compound  symmetry  case  method  result  lab value
(110) beta-Co surface  -  9.8 Å film  GGA-PBEsol  N(E) within ~0.2 eV of E_F 1.119 states/eV per atom; spin polarization near the Fermi level -74.65 %; highest spin moment of any atom 1.820 μB  -
SnP  P-3m1  Bi substituting for Sn, 1 in 18  MACE-MPA-0 (machine-learned potential)  ΔE_sub 0.49 eV  -
NiSeS  P21/c  (001) surface, 5.7 Å film  PET-OMat-S (machine-learned potential)  surface energy 0.20 J/m²  -
(001) intermetallic Fe2Ni3 surface  No. 71  6.3 Å film  GGA-PBE  magnetic moment 1.56 μB/atom  -
SiGe  Pmma  -  HSE06@PBE  calculated band gap 0.91 eV  Si0.5Ge0.5 (alloy, amorphous): optical gap 1.43 eV (film, hydrogenated a-Si,Ge:H, about 50 at.% Ge, magnetron sputtered, Tauc plot)
NaBaP (sodium barium phosphide)  No. 189  (10-10)-oriented surface, 6.8 Å film  B3LYP  calculated direct band gap 1.369 eV  -
FeSi2  Fm-3m  -  GGA-PBE  unit-cell parameter a 5.387 angstrom; density 4.758 g/cc; avg. NN distance r_NN 2.333 angstrom; smallest interatomic separation 2.333 angstrom  a = 5.43 Å (γ, cubic CaF2 type, metastable phase); FeSi2 (β, Cmce): density 4.94 g/cm³ (X-ray)
(11-20) GeSi2C2Sn surface  No. 156  7.0 Å film  GGA-PBEsol  surface energy 1.12 J/m²  -
Ba3SrNb2O9 (barium strontium niobium oxide)  No. 164  tantalum incorporated on the niobium sublattice, 1 in 4  PBE0@PBE  calculated largest eigenvalue gap in the neighborhood of the Fermi level 5.625 eV; calculated ε(lowest unoccupied) − ε(highest occupied) 5.625 eV  -
CoNbO4 (cobalt niobium oxide)  No. 12  -  HSE  calculated band gap 3.32 eV  -
zinc-blende GaSb  F-43m  (110) surface, 4.4 Å film  GGA-PBEsol  electron affinity (EA) 3.75 eV  electron affinity 4.06 eV (single crystal, (110) face, photoelectric threshold minus gap)
(010) intermetallic Mn3Pd2Au surface  No. 65  6.0 Å film  GGA-PBE  magnetic moment 2.25 μB/atom  -
(11-20) GaAlPSb surface  No. 160  4.1 Å film  PET-OMAD-S (machine-learned potential)  surface energy 0.57 J/m²  -
GaAl2N3 (gallium aluminum nitride)  No. 156  cadmium incorporated on the gallium sublattice, 1 in 4  GGA-PBEsol  ΔE_sub 3.99 eV  -
TiIrSi2  P21/m  -  PET-OMat-S (machine-learned potential)  V/N 14.4 Å3/atom  -
RbKCu2O4 (rubidium potassium copper oxide)  No. 38  (010)-oriented surface, 7.0 Å film  GGA-PBEsol  avg. NN distance r_NN 2.018 angstrom; film thickness (nucleus to nucleus) 4.709 angstrom; smallest interatomic separation 1.817 angstrom  -